HSE06+SOC predicts that ZnO/Mg0.1875Cd0.125Zn0.6875O on ZnO(0001) has a conduction band offset Ec(second layer) − Ec(first layer) of -0.101 eV, a calculated band gap Eg of the first layer of 2.47 eV and a calculated band gap Eg of the second layer of 2.47 eV.